Computed values

AlAuSc2 [P4/mmm] by PET-OMat-S (machine-learned potential) → volume per atom 19.7 Å3/atom
Ca2SSe3TeZn3 [Cm] by PET-OMat-S (machine-learned potential) → volume per atom 26.4 Å3/atom
AgCNb2 [R-3m] by optB88-vdW → volume per atom 15.3 Å3/atom
C4CaY [Cmmm] by N12 → volume per atom 14.0 Å3/atom